Task: estimate the LDA result for the point defect Mo_Pb in litharge (PbO) (1 of 16 replaced) (remark: doubtful: the moment doesn't fit the electron count, so bands are partly filled on this k-mesh).
Answer: net spin magnetisation per cell 1.852 μB and largest local spin magnetic moment μ_spin 1.036 μB

Task: estimate the r2SCAN result for Cu substituting for Pd in Sc4RhPd2Ga (R-3m) (1 in 8).
Answer: average DOS within approximately ±0.4 eV of the Fermi level 0.555 states/eV per atom

Task: estimate the MACE-MPA-0 (machine-learned potential) result for a (110)-oriented CaLaInGa surface (F-43m) (t_film = 10.7 Å).
Answer: surface energy 0.6 J/m^2

Task: estimate the r2SCAN result for a (11-20)-oriented Al5As2Sb3 surface (R3m) (t_film = 8.4 Å).
Answer: IP 5.3 eV